Simulation summary

rVV10 gives Te10Ti4Zr (space group P-3m1, No. 164) a N(E) within ~0.4 eV of E_F of 0.549 states/eV per atom, an arithmetic mean of the Voigt and Reuss shear moduli of 20.10 GPa, an E_VRH of 50.31 GPa, a c11 of 75.92 GPa, a c12 of 20.16 GPa and a c13 of 17.97 GPa. SevenNet-0 (machine-learned potential) predicts that F2HK (space group P63/mmc, No. 194) (on the lattice of TlHF2) has an arithmetic mean of the Voigt and Reuss shear moduli of 7.13 GPa, an E_VRH of 17.43 GPa, a c11 of 19.16 GPa, a c12 of 3.28 GPa, a c13 of 4.46 GPa and a c33 of 35.02 GPa.